Relaxed structures from a DFT study of interstitial O near the interface of amorphous Al2O3 on amorphous SiO2

They can include metastable forms and reference structures, such as a clean host or a free molecule. Learned potentials proposed many of the starting structures, and made any amorphous part.

A periodic cell (Al52O149Si35, charge +1, net moment 1 μB), relaxed in r2SCAN:
236
Lattice="11 0 0 0 11 0 0 0 24.3453" pbc="T T T"
Al 5.427 1.028 0.1
Al 2.519 2.845 0.075
O 10.588 7.816 0.09
O 0.944 2.051 0.224
O 3.83 8.93 0.225
O 2.976 6.097 0.341
Si 6.957 7.494 0.332
O 4.185 2.233 0.446
Si 8.724 5.183 0.411
Al 5.807 4.873 0.658
Al 10.492 2.88 0.823
O 2.302 10.761 0.76
Al 0.588 0.458 0.965
O 7.485 4.423 1.147
O 5.911 6.598 1.231
O 9.738 1.352 1.279
O 7.937 8.348 1.369
O 1.707 8.206 1.537
O 9.495 6.025 1.611
Al 9.587 7.764 1.601
Al 3.746 10.164 1.603
O 5.158 0.227 1.721
O 2.564 3.489 1.751
Al 2.317 6.52 1.876
Al 4.139 2.901 2.167
O 5.32 4.153 2.162
O 10.851 3.546 2.404
Al 8.555 1.252 2.592
O 0.537 10.887 2.659
O 1.126 5.572 2.772
O 10.459 8.6 2.753
O 7.502 10.859 2.811
O 7.102 2.298 3.002
Al 7.058 4.154 3.023
Al 10.291 5.153 2.981
Al 5.314 6.827 2.989
O 5.693 8.51 3.029
Al 7.29 9.142 2.979
Al 1.231 9.248 2.953
Al 1.501 3.713 3.143
O 3.553 6.578 3.228
O 3.043 9.876 3.19
Al 5.929 0.899 3.263
O 4.409 1.986 3.643
O 8.702 4.448 3.667
O 1.621 2.037 3.928
O 6.311 5.664 3.941
O 9.551 1.379 4.04
Al 0.285 0.933 4.052
O 8.333 8.354 4.128
O 10.169 6.274 4.318
O 2.713 4.126 4.4
Al 10.204 8.003 4.455
O 1.002 8.535 4.567
Al 3.868 10.281 4.695
O 5.56 10.835 4.672
Al 3.002 5.793 4.812
Al 3.125 2.366 4.986
Al 9.114 5.193 5.353
Al 9.36 2.355 5.504
O 10.839 3.272 5.456
O 0.224 10.902 5.53
O 2.978 0.533 5.595
O 3.575 8.807 5.644
O 4.397 5.708 5.818
Al 6.206 5.952 5.785
Al 7.872 8.208 5.861
O 7.99 6.385 6.02
Al 1.899 8.325 6.026
O 8.341 3.667 6.058
O 7.973 10.039 6.126
Al 6.504 0.042 6.232
O 1.989 6.588 6.177
O 6.099 7.733 6.212
O 9.828 8.343 6.228
Al 9.682 10.429 6.511
Al 1.606 0.149 6.625
O 6.568 1.693 6.554
O 3.518 2.975 6.667
O 10.295 5.478 6.72
O 9.453 1.224 6.825
Al 4.73 8.539 6.936
Al 10.99 3.931 7.047
O 6.091 4.611 7.041
Al 7.093 3.182 7.172
Al 4.331 4.552 7.271
O 5.601 10.019 7.277
O 1.699 9.515 7.383
O 1.274 1.459 7.726
O 1.562 4.233 7.689
Al 9.822 6.883 7.661
Al 1.854 5.938 7.917
O 10.145 10.464 8.236
Al 2.529 2.804 8.261
O 3.576 5.878 8.345
Al 10.52 1.312 8.386
O 10.139 3.115 8.398
O 0.459 6.964 8.48
O 8.764 8.111 8.538
O 4.004 8.77 8.56
O 8.721 5.681 8.761
O 7.357 3.285 8.967
O 4.254 3.591 8.967
Al 2.436 9.404 9.045
Al 5.728 9.624 9.022
Al 8.954 9.694 9.279
O 7.344 10.387 9.348
Al 8.982 4.034 9.373
Al 7.739 6.984 9.414
O 6.224 7.914 9.613
O 5.082 0.147 9.719
Al 5.824 3.634 9.847
O 1.924 2.736 9.946
O 2.445 10.886 9.976
Al 3.73 5.338 10.139
O 1.771 5.463 10.133
O 10.852 1.038 10.213
Al 0.687 6.889 10.259
O 1.896 8.224 10.314
O 5.619 5.28 10.395
Al 6.693 0.657 10.532
Al 1.6 1.252 10.84
O 8.315 1.246 10.931
O 9.794 4.15 10.914
O 9.534 9.878 10.886
O 5.931 2.408 11.129
O 7.777 6.724 11.144
O 4.007 6.875 11.112
Al 4.051 10.854 11.109
Si 9.665 0.428 11.241
Al 5.858 6.967 11.21
O 10.31 7.262 11.171
Al 1.518 3.963 11.264
Si 2.952 8.002 11.615
O 3.328 4.157 11.679
O 3.709 9.343 11.86
O 5.835 10.917 11.953
O 3.119 1.014 12.06
Si 9.054 7.077 12.145
O 0.961 2.38 12.219
O 7.616 3.977 12.27
Si 9.196 4.297 12.418
Si 6.454 2.96 12.624
O 0.913 4.996 12.56
O 5.999 7.797 12.747
O 10.188 0.645 12.754
O 2.021 7.403 12.767
O 9.275 5.768 13.06
O 8.578 8.268 13.12
Si 10.81 2.024 13.349
O 5.319 3.867 13.339
Si 3.715 4.026 13.278
Si 6.107 0.239 13.518
O 6.876 1.684 13.533
O 9.773 3.227 13.453
Si 1.667 6.001 13.538
Si 3.256 1.114 13.696
Si 7.078 8.406 13.765
O 3.119 2.695 14.017
O 3.083 5.316 14.03
O 4.663 0.506 14.195
O 6.886 9.997 14.15
O 2.135 0.187 14.385
O 0.708 6.435 14.735
O 0.197 1.741 14.889
O 7.028 7.615 15.174
Si 1.077 0.564 15.552
O 0.232 10.288 16.026
Si 10.997 6.443 16.156
O 9.821 5.327 16.286
O 10.361 7.898 16.475
O 1.876 1.129 16.82
Si 6.91 7.726 16.768
O 5.458 7.202 17.239
O 7.182 9.301 17.171
Si 10.741 9.288 17.197
O 1.145 6.156 17.25
O 7.848 6.602 17.46
O 8.171 1.084 17.554
O 1.815 3.612 17.57
Si 8.829 5.337 17.572
O 8.124 3.863 17.748
O 3.277 8.257 17.898
O 9.51 9.919 18.013
Si 8.007 10.469 17.969
Si 1.973 2.1 18.08
Si 1.94 5.108 18.158
O 3.477 5.601 18.192
Si 4.267 7.024 18.274
O 0.822 9.033 18.358
Si 8.073 2.427 18.519
O 3.419 1.912 18.793
O 9.754 5.72 18.846
Si 2.294 8.966 18.953
O 0.868 1.637 19.206
O 2.779 10.443 19.313
O 6.7 2.159 19.367
O 7.284 10.559 19.419
O 1.204 5.057 19.622
O 9.232 2.512 19.685
O 4.725 7.148 19.843
Si 3.462 0.756 19.928
Si 10.744 5.58 20.086
Si 6.49 0.753 20.166
O 4.943 0.412 20.336
O 2.358 8.058 20.303
Si 0.941 1.348 20.808
O 10.996 6.959 20.882
Si 9.658 3.101 21.144
Si 3.69 7.486 21.052
O 2.525 1.255 21.184
O 9.935 4.679 21.151
O 0.258 10.976 21.351
O 0.09 2.475 21.578
O 7.01 0.793 21.666
O 4.336 8.675 21.938
O 3.336 6.23 21.986
O 10 8.959 22.149
Si 0.175 7.856 22.152
O 8.528 2.791 22.256
Si 10.383 10.464 22.612
Si 7.91 1.406 22.821
O 1.545 8.324 22.81
O 9.13 0.357 23.014
O 2.538 4.005 23.175
Si 3.445 5.325 23.33
Si 4.866 9.252 23.32
O 5.004 10.827 23.31
O 5.014 4.904 23.522
O 10.534 6.854 23.52
O 6.278 8.498 23.671
O 7.934 6.389 23.948
O 0.222 10.29 24.017
O 7.035 1.615 24.157
O 9.765 4.132 24.213
Al 1.906 9.153 24.31

A periodic cell (Al52O149Si35, charge +2), relaxed in r2SCAN:
236
Lattice="11 0 0 0 11 0 0 0 24.3453" pbc="T T T"
Al 5.409 1.022 0.076
Al 2.505 2.835 0.068
O 10.84 7.689 0.146
O 0.935 2.045 0.232
O 3.817 8.922 0.189
O 2.976 6.087 0.337
Si 6.98 7.506 0.303
O 4.166 2.224 0.436
Si 8.74 5.2 0.388
Al 5.828 4.883 0.631
O 2.27 10.741 0.74
Al 10.487 2.881 0.824
Al 0.573 0.449 0.967
O 7.499 4.434 1.138
O 5.935 6.606 1.215
O 9.744 1.359 1.308
O 7.983 8.358 1.324
Al 9.673 7.796 1.459
O 9.476 6.05 1.604
O 1.799 8.229 1.581
Al 3.722 10.149 1.566
O 5.143 0.218 1.703
O 2.556 3.482 1.753
Al 2.335 6.535 1.87
Al 4.143 2.901 2.142
O 5.325 4.156 2.136
O 10.845 3.571 2.408
Al 8.55 1.25 2.596
O 10.478 8.579 2.715
O 0.539 10.894 2.673
O 1.136 5.588 2.775
O 7.5 10.857 2.8
Al 10.296 5.191 2.946
Al 7.337 9.128 2.93
Al 1.246 9.258 2.95
O 7.104 2.3 3.004
Al 7.05 4.151 2.988
Al 5.337 6.831 2.963
O 5.739 8.503 3.035
Al 1.499 3.728 3.138
Al 5.925 0.886 3.235
O 3.577 6.572 3.223
O 3.053 9.909 3.185
O 4.402 1.993 3.629
O 8.696 4.48 3.667
O 6.31 5.653 3.941
O 1.595 2.059 3.955
Al 0.273 0.929 4.058
O 9.539 1.376 4.057
O 8.358 8.373 4.128
O 10.179 6.273 4.325
O 2.709 4.132 4.407
Al 10.198 8.019 4.419
O 0.991 8.556 4.566
Al 3.874 10.304 4.682
O 5.564 10.857 4.673
Al 3.016 5.802 4.796
Al 3.135 2.372 4.978
Al 9.112 5.2 5.348
Al 9.354 2.332 5.524
O 10.838 3.259 5.472
O 0.223 10.913 5.546
O 2.982 0.551 5.596
O 3.579 8.829 5.636
O 4.397 5.716 5.827
Al 6.208 5.963 5.778
Al 7.874 8.219 5.846
O 7.993 6.392 6.015
Al 1.903 8.346 6.012
O 8.367 3.671 6.071
O 7.983 10.042 6.136
Al 6.515 0.049 6.218
O 1.996 6.603 6.156
O 6.103 7.742 6.208
O 9.837 8.338 6.228
Al 9.693 10.415 6.526
Al 1.616 0.16 6.628
O 6.602 1.703 6.551
O 3.52 2.985 6.668
O 10.299 5.473 6.715
O 9.458 1.216 6.853
Al 4.739 8.565 6.922
O 6.098 4.617 7.035
Al 10.989 3.921 7.066
Al 7.104 3.195 7.181
Al 4.34 4.554 7.275
O 5.615 10.038 7.281
O 1.707 9.524 7.383
Al 9.835 6.908 7.642
O 1.279 1.467 7.734
O 1.566 4.239 7.695
Al 1.859 5.952 7.874
Al 2.535 2.806 8.27
O 3.567 5.875 8.35
O 10.158 10.459 8.255
Al 10.531 1.308 8.403
O 10.144 3.113 8.415
O 0.471 6.96 8.471
O 8.78 8.116 8.547
O 4.014 8.776 8.552
O 8.736 5.683 8.75
O 7.361 3.295 8.974
O 4.259 3.592 8.968
Al 2.445 9.409 9.044
Al 5.731 9.628 9.023
Al 8.961 9.695 9.291
Al 8.985 4.04 9.382
Al 7.747 6.984 9.403
O 7.349 10.378 9.376
O 6.228 7.911 9.603
O 5.088 0.152 9.726
Al 5.827 3.633 9.857
O 1.931 2.734 9.954
O 2.453 10.887 9.981
O 10.863 1.035 10.231
Al 3.728 5.336 10.152
O 1.774 5.459 10.157
Al 0.693 6.89 10.252
O 1.904 8.224 10.313
O 5.619 5.281 10.395
Al 6.691 0.659 10.549
O 8.321 1.247 10.934
Al 1.612 1.252 10.858
O 9.789 4.157 10.923
O 9.53 9.887 10.908
O 5.938 2.412 11.14
O 7.783 6.729 11.135
O 4.009 6.874 11.115
Al 4.058 10.861 11.12
Al 5.86 6.967 11.199
O 10.318 7.277 11.167
Si 9.674 0.443 11.261
Al 1.525 3.956 11.271
Si 2.958 8.005 11.616
O 3.328 4.154 11.69
O 3.726 9.34 11.854
O 5.831 10.926 11.966
O 3.109 1.006 12.076
Si 9.058 7.089 12.139
O 0.962 2.4 12.229
O 7.613 3.985 12.284
Si 9.191 4.306 12.426
O 0.912 5.038 12.539
Si 6.452 2.966 12.641
O 6.012 7.808 12.731
O 10.192 0.665 12.771
O 2.029 7.418 12.777
O 9.28 5.783 13.056
O 8.579 8.28 13.114
Si 3.714 4.024 13.292
Si 10.816 2.043 13.37
O 5.318 3.875 13.35
Si 6.102 0.245 13.534
O 6.875 1.688 13.544
O 9.783 3.251 13.464
Si 1.671 6.024 13.552
Si 3.247 1.109 13.717
Si 7.081 8.415 13.767
O 3.117 2.694 14.025
O 3.072 5.314 14.037
O 4.658 0.504 14.208
O 6.886 10 14.155
O 2.122 0.188 14.402
O 0.69 6.438 14.731
O 0.208 1.767 14.904
O 7.02 7.602 15.161
Si 1.064 0.571 15.573
O 0.183 10.313 16.026
Si 10.992 6.442 16.166
O 9.813 5.329 16.28
O 10.367 7.902 16.481
O 1.872 1.12 16.84
Si 6.906 7.715 16.761
O 7.182 9.29 17.144
O 1.146 6.138 17.241
O 5.455 7.183 17.227
Si 10.728 9.299 17.204
O 7.845 6.591 17.447
O 8.177 1.073 17.563
O 1.744 3.588 17.626
Si 8.825 5.321 17.572
O 8.113 3.851 17.73
O 3.263 8.213 17.86
O 9.487 9.892 18.035
Si 7.988 10.46 17.97
Si 1.931 2.073 18.121
Si 1.921 5.094 18.176
O 3.47 5.562 18.17
Si 4.257 6.986 18.26
O 0.841 9.074 18.337
Si 8.072 2.423 18.521
O 3.372 1.916 18.847
O 9.746 5.699 18.845
Si 2.31 8.952 18.93
O 0.827 1.548 19.221
O 2.858 10.406 19.292
O 6.702 2.155 19.369
O 7.205 10.539 19.385
O 1.202 5.105 19.644
O 9.234 2.535 19.678
O 4.72 7.114 19.824
Si 3.442 0.741 19.962
Si 10.732 5.616 20.101
Si 6.476 0.753 20.17
O 2.363 8.024 20.259
O 4.928 0.477 20.409
Si 0.884 1.28 20.831
O 10.942 7.022 20.851
Si 3.685 7.475 21.033
Si 9.657 3.111 21.144
O 2.467 1.169 21.212
O 9.952 4.687 21.164
O 0.175 10.929 21.387
O 7.067 0.75 21.645
O 0.074 2.45 21.579
O 4.347 8.666 21.902
O 3.327 6.23 21.982
O 8.515 2.799 22.245
Si 0.107 7.82 22.206
O 9.904 8.915 22.254
O 1.516 8.395 22.724
Si 10.317 10.419 22.663
Si 7.905 1.414 22.819
O 9.117 0.376 23.088
O 2.53 4.004 23.176
Si 3.442 5.324 23.317
Si 4.856 9.247 23.291
O 4.993 10.823 23.286
O 5.009 4.9 23.51
O 10.63 6.744 23.473
O 6.274 8.505 23.657
O 7.937 6.388 23.918
O 7.001 1.644 24.135
O 0.161 10.249 24.074
O 9.764 4.123 24.213
Al 1.842 9.115 24.287

A periodic cell (Al52O149Si35), relaxed in r2SCAN:
236
Lattice="11 0 0 0 11 0 0 0 24.3453" pbc="T T T"
Al 5.382 1 0.077
Al 2.509 2.854 0.077
O 0.95 2.04 0.249
O 0.116 7.557 0.228
O 3.834 8.9 0.172
O 2.983 6.121 0.34
Si 7.036 7.507 0.274
O 4.153 2.209 0.442
Si 8.783 5.207 0.371
Al 5.867 4.886 0.614
O 2.245 10.696 0.717
Al 10.505 2.888 0.842
Al 0.585 0.444 0.991
O 7.537 4.435 1.118
O 5.996 6.607 1.196
O 9.738 1.384 1.317
O 8.069 8.362 1.263
Al 9.797 7.809 1.363
O 9.499 6.069 1.581
Al 3.69 10.101 1.561
O 5.125 0.186 1.689
O 2.587 3.532 1.74
O 1.909 8.282 1.67
Al 2.349 6.56 1.88
Al 4.159 2.919 2.14
O 5.358 4.159 2.114
O 10.88 3.594 2.406
Al 8.556 1.26 2.605
O 10.509 8.59 2.686
O 0.538 10.938 2.705
O 1.169 5.614 2.804
O 7.508 10.857 2.765
Al 10.309 5.214 2.941
Al 5.379 6.832 2.941
Al 7.393 9.122 2.87
O 7.101 2.295 2.989
Al 7.088 4.155 2.979
O 5.793 8.502 2.985
Al 1.259 9.309 2.974
Al 1.532 3.76 3.13
Al 5.923 0.874 3.209
O 3.624 6.582 3.213
O 3.059 9.982 3.211
O 4.42 2.002 3.621
O 8.725 4.46 3.653
O 1.644 2.082 3.918
O 6.332 5.657 3.932
Al 0.286 1.008 4.082
O 9.527 1.381 4.071
O 8.38 8.395 4.108
O 10.185 6.289 4.314
O 2.746 4.153 4.399
Al 10.208 8.024 4.388
O 0.985 8.596 4.577
Al 3.879 10.353 4.698
O 5.576 10.87 4.67
Al 3.041 5.824 4.773
Al 3.141 2.401 4.973
Al 9.112 5.211 5.319
Al 9.345 2.334 5.544
O 10.872 3.159 5.517
O 2.991 0.586 5.623
O 3.582 8.857 5.63
O 0.228 10.954 5.557
O 4.406 5.743 5.828
Al 6.215 5.971 5.765
Al 7.885 8.233 5.819
O 8.004 6.406 6.014
Al 1.909 8.366 6.004
O 8.356 3.684 6.062
O 2.004 6.623 6.134
O 7.985 10.051 6.127
Al 6.522 0.063 6.217
O 6.112 7.758 6.182
O 9.836 8.347 6.213
Al 9.696 10.424 6.518
Al 1.616 0.182 6.635
O 6.577 1.711 6.572
O 3.517 3.011 6.673
O 10.306 5.463 6.692
O 9.417 1.211 6.874
Al 4.746 8.57 6.904
O 6.097 4.635 7.042
Al 10.982 3.915 7.058
Al 7.097 3.207 7.172
Al 4.335 4.577 7.266
O 5.619 10.042 7.272
O 1.712 9.537 7.38
Al 9.822 6.891 7.609
O 1.547 4.248 7.705
O 1.279 1.47 7.761
Al 1.848 5.958 7.833
O 10.168 10.453 8.248
Al 2.526 2.827 8.268
O 3.546 5.883 8.344
Al 10.517 1.309 8.398
O 10.137 3.113 8.419
O 0.464 6.955 8.454
O 8.786 8.111 8.539
O 4.018 8.777 8.539
O 8.726 5.679 8.739
O 7.352 3.296 8.974
O 4.248 3.609 8.979
Al 2.449 9.409 9.033
Al 5.735 9.624 9.01
Al 8.966 9.691 9.281
Al 8.978 4.042 9.372
Al 7.754 6.985 9.399
O 7.351 10.38 9.361
O 6.233 7.909 9.598
O 5.083 0.136 9.729
Al 5.819 3.635 9.854
O 1.931 2.742 9.963
O 2.449 10.883 9.983
Al 3.711 5.335 10.135
O 10.847 1.036 10.228
O 1.764 5.459 10.19
Al 0.689 6.883 10.232
O 1.898 8.223 10.297
O 5.612 5.279 10.4
Al 6.69 0.646 10.541
Al 1.598 1.252 10.842
O 9.772 4.154 10.921
O 9.536 9.873 10.894
O 8.308 1.236 10.956
O 5.926 2.405 11.137
O 7.785 6.719 11.129
O 4.007 6.877 11.096
Al 4.044 10.845 11.118
Al 5.859 6.963 11.19
O 10.322 7.251 11.168
Si 9.662 0.422 11.255
Al 1.521 3.963 11.292
Si 2.944 7.991 11.605
O 3.33 4.15 11.702
O 3.695 9.334 11.868
O 5.822 10.913 11.963
O 3.107 0.997 12.081
Si 9.059 7.072 12.134
O 0.956 2.372 12.226
O 7.599 3.979 12.29
Si 9.18 4.295 12.424
Si 6.444 2.952 12.636
O 0.908 4.958 12.618
O 6.001 7.792 12.728
O 10.187 0.638 12.769
O 2.016 7.38 12.753
O 9.27 5.768 13.06
O 8.576 8.261 13.111
Si 3.709 4.021 13.299
Si 10.803 2.025 13.355
O 5.313 3.852 13.365
Si 6.095 0.228 13.528
O 6.865 1.673 13.543
O 9.753 3.217 13.451
Si 1.664 5.995 13.557
Si 3.242 1.103 13.718
Si 7.074 8.392 13.757
O 3.111 2.687 14.033
O 3.085 5.316 14.053
O 6.878 9.982 14.148
O 4.652 0.492 14.209
O 2.122 0.188 14.426
O 0.716 6.467 14.75
O 0.194 1.763 14.895
O 7.014 7.588 15.158
Si 1.051 0.58 15.58
O 0.163 10.329 16.045
Si 10.998 6.454 16.172
O 9.814 5.345 16.277
O 10.375 7.912 16.503
Si 6.891 7.7 16.755
O 1.844 1.144 16.851
O 7.169 9.28 17.134
O 5.442 7.155 17.219
Si 10.719 9.312 17.227
O 1.135 6.134 17.261
O 7.842 6.593 17.454
O 8.176 1.071 17.562
Si 8.828 5.33 17.571
O 1.661 3.582 17.704
O 8.12 3.853 17.713
O 3.24 8.179 17.843
Si 7.963 10.453 17.963
O 9.465 9.89 18.053
Si 1.87 2.058 18.162
Si 1.895 5.097 18.214
O 3.455 5.531 18.17
Si 4.242 6.963 18.25
O 0.842 9.113 18.353
Si 8.073 2.429 18.514
O 3.309 1.923 18.892
O 9.744 5.692 18.85
Si 2.319 8.938 18.924
O 0.779 1.461 19.238
O 6.692 2.171 19.348
O 2.924 10.38 19.259
O 7.137 10.548 19.352
O 9.226 2.55 19.675
O 1.197 5.163 19.687
O 4.707 7.094 19.813
Si 3.414 0.724 19.982
Si 10.713 5.657 20.127
Si 6.456 0.776 20.161
O 2.364 8.019 20.253
O 4.908 0.55 20.444
Si 0.828 1.215 20.858
O 10.871 7.08 20.852
Si 3.683 7.471 21.032
Si 9.654 3.119 21.148
O 2.41 1.081 21.226
O 9.95 4.694 21.173
O 0.08 10.901 21.441
O 7.098 0.755 21.609
O 0.064 2.438 21.569
O 4.37 8.659 21.882
O 3.321 6.238 21.99
O 8.508 2.803 22.241
Si 0.066 7.805 22.261
O 9.826 8.874 22.38
O 1.47 8.493 22.671
Si 10.251 10.386 22.744
Si 7.88 1.425 22.82
O 9.062 0.373 23.138
O 2.542 4.008 23.176
Si 3.439 5.336 23.336
Si 4.866 9.231 23.286
O 5.02 10.807 23.262
O 5.011 4.912 23.512
O 10.76 6.665 23.455
O 6.296 8.493 23.637
O 7.973 6.377 23.878
O 6.947 1.677 24.105
O 9.789 4.109 24.202
O 0.073 10.226 24.159
Al 1.772 9.033 24.316

A periodic cell (Al52O149Si35, charge -2), relaxed in r2SCAN:
236
Lattice="11 0 0 0 11 0 0 0 24.3453" pbc="T T T"
Al 5.388 0.994 0.101
Al 1.772 8.902 0.086
Al 2.524 2.847 0.166
Si 9.125 5.48 0.296
O 3.071 6.051 0.349
Si 7.077 7.54 0.276
O 3.904 8.853 0.278
O 1.022 2.035 0.446
O 4.167 2.186 0.492
Al 6.214 4.956 0.496
O 0.006 9.367 0.475
Al 0.434 0.232 0.627
O 2.209 10.597 0.557
Al 10.537 2.901 0.831
O 7.851 4.529 1.134
Al 10.015 8.033 1.106
O 9.635 1.421 1.164
O 6.053 6.643 1.215
O 8.127 8.4 1.21
Al 3.652 10.175 1.503
O 5.136 0.17 1.701
O 9.663 6.238 1.672
O 1.845 8.055 1.688
O 2.698 3.635 1.796
Al 2.463 6.424 1.914
O 5.578 4.161 1.965
Al 4.293 3.022 2.118
O 10.92 3.63 2.41
Al 8.574 1.246 2.524
O 0.516 10.916 2.542
O 10.445 8.507 2.733
Al 7.482 9.083 2.836
Al 1.119 9.244 2.846
O 7.541 10.837 2.772
Al 7.239 4.162 2.884
Al 5.47 6.81 2.934
O 7.156 2.286 2.981
Al 10.368 5.26 2.972
O 1.288 5.587 2.969
O 5.882 8.475 3.064
O 3.022 9.957 3.128
Al 5.965 0.873 3.189
Al 1.562 3.715 3.154
O 3.728 6.515 3.217
O 4.487 2.056 3.599
O 8.801 4.447 3.705
Al 0.321 0.925 3.925
O 1.661 2.037 3.926
O 6.386 5.618 3.944
O 9.587 1.397 3.981
O 8.386 8.371 4.149
O 10.253 6.258 4.415
Al 10.199 7.986 4.385
O 2.783 4.091 4.451
O 0.976 8.62 4.537
Al 3.873 10.309 4.602
O 5.562 10.876 4.648
Al 3.026 5.785 4.724
Al 3.186 2.365 4.945
Al 9.148 5.189 5.348
Al 9.399 2.366 5.437
O 10.88 3.259 5.487
O 0.231 10.949 5.486
O 3.027 0.55 5.582
O 3.585 8.835 5.579
Al 6.223 5.937 5.747
O 4.391 5.734 5.823
Al 7.872 8.217 5.823
Al 1.905 8.364 5.934
O 8.367 3.651 6.075
O 8.026 6.389 6.059
O 1.994 6.624 6.103
O 7.968 10.045 6.141
Al 6.493 0.046 6.193
O 6.115 7.716 6.216
O 9.84 8.351 6.238
Al 9.697 10.427 6.448
Al 1.618 0.18 6.555
O 6.534 1.672 6.639
O 3.529 2.971 6.694
O 9.453 1.228 6.781
O 10.297 5.454 6.777
Al 4.726 8.543 6.863
O 6.084 4.607 7.045
Al 10.978 3.906 7.064
Al 7.094 3.177 7.154
Al 4.316 4.573 7.242
O 5.594 10.013 7.248
O 1.707 9.534 7.333
Al 9.794 6.917 7.592
O 1.277 1.448 7.723
O 1.544 4.245 7.712
Al 1.816 5.968 7.774
Al 2.515 2.813 8.242
O 10.127 10.465 8.202
Al 10.504 1.296 8.33
O 3.505 5.887 8.337
O 10.133 3.091 8.421
O 0.454 6.97 8.458
O 8.751 8.104 8.548
O 3.997 8.751 8.515
O 8.694 5.677 8.782
O 7.345 3.283 8.971
O 4.227 3.639 8.999
Al 2.419 9.377 8.986
Al 5.702 9.608 8.978
Al 8.925 9.703 9.225
O 7.313 10.387 9.327
Al 8.968 4.031 9.354
Al 7.726 6.984 9.418
O 6.21 7.921 9.643
O 5.045 0.117 9.707
Al 5.815 3.649 9.832
O 1.916 2.724 9.943
O 2.416 10.84 9.966
Al 3.69 5.325 10.111
O 10.822 1.014 10.19
O 1.737 5.448 10.227
Al 0.668 6.871 10.224
O 1.883 8.209 10.299
O 5.61 5.286 10.41
Al 6.657 0.641 10.505
Al 1.57 1.229 10.796
O 9.493 9.856 10.848
O 8.277 1.223 10.935
O 9.756 4.134 10.915
O 5.902 2.404 11.114
O 3.99 6.862 11.114
Al 4.008 10.809 11.085
Si 9.634 0.404 11.209
O 7.771 6.739 11.158
Al 5.842 6.963 11.223
O 10.325 7.239 11.209
Al 1.505 3.944 11.286
Si 2.915 7.971 11.61
O 3.311 4.131 11.699
O 3.666 9.317 11.887
O 5.804 10.893 11.933
O 3.104 1 12.025
O 0.929 2.337 12.198
Si 9.049 7.061 12.159
O 7.574 3.972 12.284
Si 9.159 4.273 12.411
Si 6.414 2.944 12.613
O 0.894 4.907 12.647
O 10.155 0.605 12.728
O 1.994 7.35 12.765
O 5.994 7.745 12.799
O 9.253 5.738 13.065
O 8.567 8.226 13.174
Si 10.772 1.987 13.319
Si 3.684 4 13.29
O 9.721 3.178 13.428
O 5.289 3.837 13.36
Si 6.068 0.216 13.496
O 6.829 1.664 13.52
Si 1.638 5.965 13.573
Si 3.215 1.078 13.66
Si 7.062 8.386 13.813
O 3.085 2.656 14.005
O 3.067 5.289 14.062
O 6.867 9.992 14.134
O 4.618 0.464 14.172
O 2.066 0.142 14.301
O 0.692 6.427 14.775
O 0.153 1.715 14.858
O 6.993 7.693 15.274
Si 1.086 0.579 15.523
O 0.249 10.369 16.145
Si 10.978 6.487 16.204
O 9.762 5.42 16.355
O 10.38 7.969 16.471
O 2.027 1.256 16.623
Si 6.823 7.773 16.876
O 1.103 6.159 17.299
O 5.38 7.155 17.272
O 7.02 9.346 17.345
Si 10.687 9.341 17.269
O 8.089 1.121 17.547
O 1.629 3.62 17.614
O 7.808 6.686 17.558
Si 8.804 5.424 17.675
O 8.098 3.94 17.776
O 3.073 8.006 17.836
Si 1.869 2.082 17.991
O 9.39 9.93 18.003
Si 7.906 10.541 18.078
Si 1.838 5.091 18.243
O 3.421 5.459 18.241
Si 4.174 6.91 18.298
O 0.73 9.053 18.45
Si 7.928 2.48 18.5
O 3.229 1.916 18.849
O 0.672 1.411 18.861
O 9.721 5.816 18.943
Si 2.25 8.874 18.912
O 2.968 10.308 18.9
O 6.438 2.254 19.127
O 7.22 10.768 19.541
O 1.118 5.117 19.698
Si 3.301 0.596 19.8
O 8.969 2.47 19.752
O 4.631 7.134 19.84
Si 6.287 0.978 20.145
Si 10.658 5.603 20.25
O 4.788 0.453 20.319
O 2.325 8.113 20.337
Si 0.612 1.093 20.48
O 10.484 10.976 20.74
O 2.137 0.708 20.926
Si 9.648 3.001 21.149
O 9.79 4.587 21.147
Si 3.628 7.475 21.105
O 0.165 2.457 21.204
O 10.883 6.846 21.203
O 6.673 1.48 21.598
O 3.383 6.172 21.994
O 4.301 8.657 21.962
O 9.954 8.938 22.234
Si 10.028 10.539 22.275
O 8.811 2.568 22.447
Si 10.913 7.69 22.578
O 8.493 10.965 22.63
Si 7.755 1.385 22.788
O 1.433 8.069 22.957
O 0.044 0.29 23.22
O 2.67 3.939 23.203
O 5.021 10.79 23.288
Si 3.562 5.273 23.359
Si 4.869 9.209 23.354
O 5.148 4.91 23.512
O 6.313 8.487 23.608
O 7.832 6.292 23.869
O 10.205 6.955 23.884
O 6.975 1.62 24.173
O 10.057 4.264 24.191
